First-principles data

At the PBEsol on r²SCAN geometries level, a single Al interstitial in low-density amorphous SiO2 (charge state +1, averaged over cells) (remark: not checked against measurements; the glass is a bond-switching model; an electronic state is unsure) shows a barrier to migrate 10 Å from its lowest site of 2.41 eV.
At the r²SCAN+rVV10 on r²SCAN geometries level, an extra Ca atom in hydrogenated amorphous silicon carbide (SiC:H) with 42% H (charge 0, mean over cells) (remark: not checked against measurements; the glass is a bond-switching model; a lower path may be missing) shows a barrier to migrate 10 Å from its lowest site of 2.70 eV.
At the DD-PBE0 on r²SCAN geometries level, a single Sn impurity in carbon-doped silicon oxide (SiCOH) with 25% CH2 bridging (charge state 0, averaged over cells) (remark: not checked against measurements; the glass is a bond-switching model) shows a barrier to migrate 10 Å from its lowest site of 2.48 eV.
According to HSE06 on r²SCAN geometries, an extra sodium atom in porous organosilicate glass (SiCOH) with a 2:3 methyl-to-Si ratio (charge state 0, averaged over cells) (remark: not checked against measurements; the glass is a bond-switching model) has a barrier to migrate 10 Å from its lowest site of 0.21 eV.
According to r2SCAN, molybdenum interstitial in amorphous HfAl2O5 (charge state 0, averaged over cells) (remark: not checked against measurements; a learned potential made the glass; a saddle is unconfirmed; a lower path may be missing) has a barrier to migrate 10 Å from its lowest site of 3.35 eV.
At the r2SCAN level, an extra Al atom in amorphous CaMgSi2O6 (charge +3, mean over cells) (remark: not checked against measurements; a learned potential made the glass; a lower path may be missing) shows a barrier to migrate 10 Å from its lowest site of 4.00 eV.
At the r2SCAN level, potassium interstitial in amorphous Ga2O3 (charge state +1, averaged over cells) (remark: not checked against measurements; a learned potential made the glass; a lower path may be missing) shows a barrier to migrate 10 Å from its lowest site of 3.50 eV.
According to r2SCAN, cobalt interstitial in amorphous Si2N2O (charge state 0, averaged over cells) (remark: not checked against measurements; a learned potential made the glass; charge or spin leaves the guest in some cells; an electronic state is unsure; the guest binds to a flaw of the glass in some cells) has a barrier to migrate 10 Å from its lowest site of 2.46 eV.
According to HSE06 on r²SCAN geometries, an isolated Na atom dissolved in bond-switching-generated amorphous SiO2 of standard density (charge state 0, averaged over cells) (remark: not checked against measurements; the glass is a bond-switching model; charge or spin leaves the guest in some cells; an electronic state is unsure) has a barrier to migrate 10 Å from its lowest site of 0.32 eV.
According to PBEsol on r²SCAN geometries, an extra Al atom in amorphous WO3 (charge +3, mean over cells) (remark: not checked against measurements; a learned potential made the glass; a lower path may be missing) has a barrier to migrate 10 Å from its lowest site of 2.56 eV.
At the HSE06 on r²SCAN geometries level, an interstitial Co solute atom in hydrogen-containing amorphous silicon nitride (SiN:H, 20% H) (charge state +1, averaged over cells) (remark: not checked against measurements; the glass is a bond-switching model) shows a barrier to migrate 10 Å from its lowest site of 1.45 eV.
According to PBEsol on r²SCAN geometries, an extra Al atom in amorphous Al2SiO5 (charge 0, mean over cells) (remark: not checked against measurements; a learned potential made the glass; a lower path may be missing) has a barrier to migrate 10 Å from its lowest site of 3.02 eV.
At the r2SCAN level, an excess Cu atom in a SiC:H dielectric with 42% H (charge state 0, averaged over cells) (remark: not checked against measurements; the glass is a bond-switching model) shows a barrier to migrate 10 Å from its lowest site of 1.84 eV.
According to DD-PBE0 on r²SCAN geometries, an extra Mg atom in amorphous InGaZnO4 (charge +2, mean over cells) (remark: not checked against measurements; a learned potential made the glass) has a barrier to migrate 10 Å from its lowest site of 2.37 eV.
At the r2SCAN level, an interstitial Tl solute atom in hydrogenated amorphous silicon carbonitride SiCN:H (39% H) (charge state +1, averaged over cells) (remark: not checked against measurements; the glass is a bond-switching model) shows a barrier to migrate 10 Å from its lowest site of 0.98 eV.
According to r2SCAN, lanthanum interstitial in amorphous AlN (charge state +1, averaged over cells) (remark: not checked against measurements; a learned potential made the glass; a lower path may be missing) has a barrier to migrate 10 Å from its lowest site of 4.91 eV.
At the r2SCAN level, interstitial Al in organosilicate glass (SiCOH) with a CH3/Si ratio of 2/3 (charge state +1, averaged over cells) (remark: not checked against measurements; the glass is a bond-switching model; charge or spin leaves the guest in some cells; a lower path may be missing) shows a barrier to migrate 10 Å from its lowest site of 3.47 eV.
According to PBEsol on r²SCAN geometries, an extra Na atom in amorphous ZnSnO3 (charge +1, mean over cells) (remark: not checked against measurements; a learned potential made the glass) has a barrier to migrate 10 Å from its lowest site of 1.85 eV.
According to r2SCAN, rhodium interstitial in amorphous HfSiO4 (charge state 0, averaged over cells) (remark: not checked against measurements; a learned potential made the glass; a lower path may be missing) has a barrier to migrate 10 Å from its lowest site of 1.37 eV.
According to DD-PBE0 on r²SCAN geometries, interstitial Cu in a-Si:H with 10 at.% H (charge state 0, averaged over cells) (remark: not checked against measurements; a learned potential made the glass; charge or spin leaves the guest in some cells; an electronic state is unsure; a saddle is unconfirmed) has a barrier to migrate 10 Å from its lowest site of 1.17 eV.
According to PBEsol on r²SCAN geometries, gallium interstitial in amorphous In2O3 (charge state +3, averaged over cells) (remark: not checked against measurements; a learned potential made the glass) has a barrier to migrate 10 Å from its lowest site of 2.38 eV.
At the PBEsol on r²SCAN geometries level, potassium interstitial in amorphous Si4O5N2 (charge state +1, averaged over cells) (remark: not checked against measurements; a learned potential made the glass) shows a barrier to migrate 10 Å from its lowest site of 1.80 eV.
According to r2SCAN, lithium interstitial in amorphous Y2Si2O7 (charge state +1, averaged over cells) (remark: not checked against measurements; a learned potential made the glass) has a barrier to migrate 10 Å from its lowest site of 1.51 eV.
At the HSE06 on r²SCAN geometries level, copper interstitial in amorphous Al2SiO5 (charge state 0, averaged over cells) (remark: not checked against measurements; a learned potential made the glass; charge or spin leaves the guest in some cells; an electronic state is unsure) shows a barrier to migrate 10 Å from its lowest site of 1.42 eV.